Simulation summary

formula; symmetry; system; method; result
C4H8N10O8; No. 2; at a pressure of 1 GPa; r²SCAN+D3(BJ); lowest Γ-point phonon frequency excluding acoustic modes (imaginary reported as negative) 57.78 cm⁻¹
ordered Hg0.25Zn0.75S; No. 160; -; GAM; E_f -0.47 eV per atom